missing Si atom close to the Al2O3/Si(001) heterointerface, 1.8 Å into the Si from interface 2, the lower (001) face of Si against Al2O3, at a site bonded to 4 Si; HISS (remark: one site in one model; one charge is only metastable; the defect moves or rebonds away from this site; includes a wider rearrangement of the stack; the same calculation in HSE06 missed its lab check); (+1/0) charge transition level above the Si VBM: -0.62 eV
missing Si atom close to the SiO2/Si(111) heterointerface, 4.7 Å into the Si from interface 2, at a site bonded to 4 Si; HSE06 (remark: one site in one model; this method missed its lab check); (0/-1) charge transition level above the Si VBM: 0.86 eV; (0/-1) charge transition level below the CBM of Si: 0.27 eV; ε(0/-1) − E_VBM, a-SiO2: 4.50 eV; trap depth below the conduction band of amorphous SiO2, 0/-1 transition: 2.97 eV
missing Si atom close to the HfO2/Si(001) heterointerface, 8.5 Å into the Si from interface 2, the lower (001) face of Si against HfO2, at a site bonded to 4 Si; TASK (remark: one site in one model; one charge is only metastable; a nearby site is lower; a lower state of another sort isn't counted; the same calculation in HSE06 missed its lab check); (+2/+1) charge transition level above the Si VBM: -0.53 eV; (+1/0) charge transition level above the Si VBM: -0.17 eV
H interstitial close to the Si(001)/HfSiO4 interface, 3.7 Å into the Si from interface 1, the upper (001) face of Si against HfSiO4, bonded to 2 Si at charge +1, bonded to 1 Si at charge -1; HISS (remark: one site in one model; its depth differs with its charge; the same calculation in HSE06 missed its lab check); (+1/-1) charge transition level above the Si VBM: 0.59 eV
interstitial O near the interface of ZrO2/SiO2 on Si(001), 2.4 Å into the amorphous SiO2 from interface 3, the second interface of SiO2 with ZrO2, bonded to 2 Si at charge 0, bonded to 2 Si at charge -2; HSE06 (remark: one site in one model; one charge is only metastable; the defect moves or rebonds away from this site; not converged with the cell's size; this method missed its lab check); (0/-2) charge transition level above the Si VBM: -0.77 eV; (0/-2) charge transition level below the CBM of Si: 1.90 eV; ε(0/-2) − E_VBM, a-ZrO2: 2.53 eV; trap depth below the conduction band of amorphous ZrO2, 0/-2 transition: 2.54 eV; ε(0/-2) − E_VBM, a-SiO2: 3.04 eV; trap depth below the conduction band of amorphous SiO2, 0/-2 transition: 4.43 eV
interstitial H near the interface of Si2N2O on Si(001), 4.5 Å into the amorphous Si2N2O from interface 2, bonded to 1 N at charge +1, bonded to 1 N at charge -1; HISS (remark: one site in one model; one charge is only metastable; its depth differs with its charge; the same calculation in HSE06 missed its lab check); (+1/0) charge transition level above the Si VBM: 4.29 eV
a Si dangling bond (backed by two N and one O) with Sb in place of the Si near the interface of Si4O5N2 on Si(001), 4.1 Å into the amorphous Si4O5N2 from interface 1; HSE06 (remark: one site in one model; one charge is only metastable; includes a wider rearrangement of the stack; this method missed its lab check); (0/-1) charge transition level above the Si VBM: 1.49 eV
missing Si atom close to the Si3N4/Si(111) heterointerface, 7.0 Å into the Si from interface 1, at a site bonded to 4 Si; HSE06 (remark: one site in one model; one charge is only metastable; a nearby site is lower; a lower state of another sort isn't counted; not converged with the cell's size; this method missed its lab check); (-1/-2) charge transition level above the Si VBM: 1.18 eV; (-1/-2) charge transition level below the CBM of Si: -0.05 eV; ε(-1/-2) − E_VBM, a-Si3N4: 2.62 eV; trap depth below the conduction band of amorphous Si3N4, -1/-2 transition: 1.82 eV
O vacancy near the interface in Hf0.5Zr0.5O2/SiO2/Si(001), 2.2 Å into the amorphous SiO2 from interface 4, the lower (001) face of Si against SiO2, at a site bonded to 2 Si; TASK (remark: one site in one model; one charge is only metastable; the same calculation in HSE06 missed its lab check); (+1/0) charge transition level above the Si VBM: -0.68 eV